Computed values

Q: What does the filling of voids (a learned potential's choice of filling) give for GeV2O6 [P-1]?
A: The moles of Li atoms taken up per mole of host formula units is 1.